With SCAN+rVV10, we obtain for monoclinic Hg3BiClI2 in #6 a volume of 35.9 Å³ per atom.